Computed values

The reaction O-H* + WF6 → O-WF5* + HF (first ligand exchange) on hydroxylated monoclinic-phase HfO2(-111) at 2.3 terminal OH, 2.3 bridging OH and 2.3 H2O per nm² (1.31 nm² cell) was studied in r2SCAN+rVV10 (remark: charges from the smooth valence density), where its net Bader charge of the reacting H at the TS equals 0.71 e, its net Bader charge of the reacting W at the TS equals 3.26 e and its net Bader charge of the reacting F at the TS equals -0.76 e.

Within r2SCAN+rVV10, the reaction O-H* + SiH(NMe2)3 → O-SiH(NMe2)2* + HNMe2 (first ligand exchange) on hydroxylated wurtzite-structure ZnO(10-10) slab with 3.0 on-top OH, 3.0 bridging OH and 3.0 H2O per nm² (1.34 nm² cell) is found to have a Bader charge on the reacting H atom in the transition state of 0.56 e, a Bader charge on the reacting Si atom in the transition state of 3.13 e and a Bader charge on the reacting N atom in the transition state of -1.37 e.

Within r2SCAN+rVV10, the reaction O-H* + InMe2(dmp) → O-InMe(dmp)* + CH4 (first ligand exchange; dmp = 3-dimethylaminopropyl) on hydroxylated rutile SnO2(110) (4.7 terminal OH nm⁻², 4.7 bridging OH nm⁻²) (1.29 nm² cell) (remark: other bonds change too; sensitive to the slab's thickness) is found to have a Bader charge on the reacting H atom in the transition state of 0.50 e, a Bader charge on the reacting In atom in the transition state of 1.38 e and a Bader charge on the reacting C atom in the transition state of -0.48 e.